DFT results

## PbBi2Po2 [P-3m1, trigonal]
r2SCAN+rVV10 results
−ε′/ε″ (350 nm): 2.15

## Bi2SnTe2 [P-3m1, trigonal]
r2SCAN+rVV10 results
−ε′/ε″ (350 nm): 1.50